First-principles data

[transition-state theory on r2SCAN+rVV10] Ge(100)-(2×1), with one H on each dimer atom, reaction Ge-H* + SiCl4 → Ge-Cl* + SiHCl3 (ligand's swap with surface hydrogen), 1.28 nm² cell (remark: not checked against measurements): common logarithm of the barrier-crossing frequency per free site, in s⁻¹, from the gas at 1 Torr and 100 °C = -15.2, common logarithm of the barrier-crossing frequency per free site, in s⁻¹, from the gas at 1 Torr and 200 °C = -11.6, common logarithm of the barrier-crossing frequency per free site, in s⁻¹, from the gas at 1 Torr and 300 °C = -9.3, common logarithm of the barrier-crossing frequency per free site, in s⁻¹, from the gas at 1 Torr and 400 °C = -7.7, log10 of the rate constant in s⁻¹ from the adsorbed state at 100 °C = -8.0, log10 of the rate constant in s⁻¹ from the adsorbed state at 200 °C = -3.7
[transition-state theory on rev-vdW-DF2//r2SCAN+rVV10] Cl-terminated Si₀.₅Ge₀.₅(100)-(2×1) with one Cl per dimer atom, etch step H(g) → H (on the site's neighbour Si), with the surface's Si-Si parted (the first reaction of H• near the Ge-Si back bond of (*Ge)(*Si)(*SiCl)GeCl), near the site: one Si that starts bonded to Si at 2.35, Si at 2.37, Si at 2.38 and Ge at 2.41 Å, 1.22 nm² cell (remark: r2SCAN+rVV10 missed its lab check on barriers; another bond may react more easily; one random arrangement of the alloy; semilocal DFT tends to lower or remove radicals' barriers; the saddle may be that of another motion): log10 of the elementary-step rate per free surface site in s⁻¹ from the gas at p = 1 Torr and T = 25 °C = 5.6, log10 of the elementary-step rate per free surface site in s⁻¹ from the gas at p = 1 Torr and T = 250 °C = 5.5, log10 of the elementary-step rate per free surface site in s⁻¹ from the gas at p = 1 Torr and T = 600 °C = 5.4
[transition-state theory on HSE06-D3(BJ)//r2SCAN+rVV10 with a ωB97M-V cluster correction] (101) surface of α-cristobalite SiO₂ with 4.9 Q³ silanols per nm², reaction O-Ti(OMe)3* + H2O → O-Ti(OH)(OMe)2* + MeOH (co-reactant's ligand exchange; following O-H* + Ti(OMe)4 → O-Ti(OMe)3* + MeOH; the grafted Ti is bonded to one O and one OH of the surface), cell area 1.63 nm² (remark: r2SCAN+rVV10 missed its lab check on barriers; the products lie above the transition state): common logarithm of the reaction rate in s⁻¹ per open site under 1 Torr of reactant gas at 200 °C = 4.4, common logarithm of the reaction rate in s⁻¹ per open site under 1 Torr of reactant gas at 300 °C = 3.9, common logarithm of the reaction rate in s⁻¹ per open site under 1 Torr of reactant gas at 400 °C = 3.5, log10 of the rate constant (s⁻¹) for reaction from the adsorbed state at 100 °C = 7.1, log10 of the rate constant (s⁻¹) for reaction from the adsorbed state at 200 °C = 8.1, log10 of the rate constant (s⁻¹) for reaction from the adsorbed state at 300 °C = 8.8
[transition-state theory on r2SCAN+rVV10] bare cubic zinc-blende ZnS(110), etch step SOCl2(g) → Cl (on 1 Zn) + SOCl (on 1 S) (SOCl2 breaking its S-Cl bond), 1.22 nm² supercell (remark: not checked against measurements; the saddle may be that of another motion): log10 of the gas-surface reaction rate per open site in s⁻¹ at 1 Torr and 250 °C, gas phase as the initial state = 4.6, log10 of the gas-surface reaction rate per open site in s⁻¹ at 1 Torr and 600 °C, gas phase as the initial state = 3.3, log10 of the rate constant (s⁻¹) from the adsorbed state at 25 °C = 7.6, log10 of the rate constant (s⁻¹) from the adsorbed state at 250 °C = 9.9, log10 of the rate constant (s⁻¹) from the adsorbed state at 600 °C = 11.1